Computed values

At the DFT-r2SCAN level, Ag6SiO4(SeO4) (I41/amd) shows a formation energy of -0.87 eV/atom.

According to DFT-r2SCAN, Ti2MoPb (P4/mmm) has a formation energy of -0.15 eV/atom.

At the r2SCAN+rVV10 level, SrZnGe2 (P21/m) shows a formation energy of -0.47 eV/atom.

According to r2SCAN+rVV10, Pb2BiAsTe2 (C2/c) has a formation energy of -0.27 eV/atom.

At the r2SCAN+rVV10 level, monoclinic CaAgZn (C2/m, #12) shows a formation energy of -0.28 eV/atom.

At the DFT-r2SCAN level, orthorhombic Cu2CdSiSeS3 (Pmn21, #31) shows a formation energy of -0.59 eV/atom.

At the DFT-r2SCAN level, monoclinic Lu12FeTa3O28 (C2, #5) shows a formation energy of -3.51 eV/atom.

According to r2SCAN+rVV10, monoclinic Bi3TeSe3 (P21/m, #11) has a formation energy of -0.27 eV/atom.

According to DFT-r2SCAN, trigonal Ta2CH2 (P-3m1, #164) has a formation energy of -0.39 eV/atom.

At the DFT-r2SCAN level, NaInS2 (Pna21) shows a formation energy of -1.07 eV/atom.

At the DFT-r2SCAN level, orthorhombic MgCoNi (Amm2, #38) shows a formation energy of -0.06 eV/atom.

According to r2SCAN+rVV10, monoclinic ordered CdTe0.5S0.5 (Cm, #8) has a formation energy of -0.63 eV/atom.